Simulation summary

compound  symmetry  system  method  atomic volume [Å3/atom]
PdP2  C2/c, #15  -2.4% [001] uniaxial strain  GGA-PBEsol  16.3
Ca2SrSn2O7  I4/mmm, #139  -  MACE-MPA-0 (machine-learned potential)  14.1
AlRh2Si  P4/mmm, #123  -  GGA-PBEsol  13.0
RbAuClF2  C2/m, #12  -  GGA-PBEsol  24.3